rev-vdW-DF2 run on ordered Sn0.25Ge0.75Se (Pm) finished: computed Eg = 0.6 eV
DFT-HSE06 run on Bi6TeSe5 (P3m1) finished: computed Eg = 0.0 eV